{"compound": "amorphous Ga-Zn-O with Ga:Zn = 2:1", "system": "O atom (bonded to 2 Ga and 1 Zn; 3.35 Å from the defect) at interstitial H (charge -1; as a hydroxyl; nearest metals Ga at 2.5 Å, Zn at 2.5 Å, Ga at 2.5 Å, Ga at 2.7 Å and Ga at 2.8 Å)", "method": "HSE06 on r2SCAN geometries", "remark": "such values missed their lab check; a learned potential made the glass; metals trap two of the electrons", "electric quadrupole coupling constant C_Q of the O-17 nucleus [MHz]": 5.48}
{"compound": "amorphous In-Ga-Zn oxide (In:Ga:Zn = 2:3:1)", "system": "O atom (bonded to 1 In and 2 Ga at 1.81 to 2.12 Å), defect-free, quenched sample 4", "method": "HSE06 on r2SCAN geometries", "remark": "such values missed their lab check; a learned potential made the glass", "electric quadrupole coupling constant C_Q of the O-17 nucleus [MHz]": 4.86}
{"compound": "amorphous InGaZnO_x (In/Ga/Zn molar ratio 3/2/1)", "system": "O atom (bonded to 1 In and 2 Zn; 3.36 Å from the defect) at interstitial H (charge +1; as a hydroxyl; nearest metals Zn at 2.4 Å, In at 2.6 Å, Zn at 2.8 Å, Ga at 3.2 Å and Ga at 3.4 Å)", "method": "LAK on r2SCAN geometries", "remark": "such values missed their lab check; a learned potential made the glass", "electric quadrupole coupling constant C_Q of the O-17 nucleus [MHz]": 3.02}
{"compound": "amorphous In-Ga-O with In:Ga = 2:1", "system": "O atom (bonded to 3 In and 1 Ga; 3.64 Å from the defect) at interstitial H (charge -1; as H on metal; nearest metals Ga at 1.7 Å, In at 2.2 Å, In at 2.8 Å, Ga at 2.9 Å and Ga at 3.1 Å)", "method": "r2SCAN", "remark": "such values missed their lab check; a learned potential made the glass; the structure isn't a minimum in HSE06; usually not the lowest form at this charge", "electric quadrupole coupling constant C_Q of the O-17 nucleus [MHz]": -3.40, "EFG asymmetry parameter η": 0.77}